Calculated properties

* HgGa2SeTe3 in P1, #1: r2SCAN atomic volume 31 A^3/atom
* KNa2CaH5 (potassium sodium calcium hydride) in Immm, #71: AM05 me* 0.66 m_0
* BeCd2ZnTe4 in R3m: SOGGA heat of formation -0.3 eV atom⁻¹
* intermetallic Nb2MoAu in P4/mmm, #123: PBEsol product of resistivity and electron mean free path, averaged over directions 8.542 10⁻¹⁶ Ω m², ρ0λ within the basal plane 8.933 10⁻¹⁶ Ω m², Poisson's ratio (Voigt–Reuss–Hill average) 0.372, polycrystalline P-wave velocity 4.946 km s⁻¹, S-wave velocity of the polycrystalline material 2.230 km s⁻¹, θD from elastic constants 292.1 K